Calculations on C interstitial near the nitrided SiO2/4H-SiC interface on the polar faces (5.6 Å into the amorphous SiO2 from interface 2, the C face, (000-1), of 4H-SiC against nitrided SiO2, bonded to 2 O + 1 Si at charge +2, bonded to 1 O + 2 Si at charge -2) with HISS (remark: one site in one model; a metastable level in HSE06; not converged with the cell's size; the same calculation in HSE06 missed its lab check) yield a Fermi level above the 4H-SiC VBM at which charge states +2 and +1 have equal formation energy of 1.51 eV.